Calculated properties

crystal  case  theory  remark  defect segregation energy with respect to bulk TiSi2 (negative = bound) [eV]
diffusion of the pair of substitutional S and a vacancy on Si sites along the (011) twin boundary in C54 TiSi2  in the a<b<c setting  RPBE  not checked against measurements  -0.60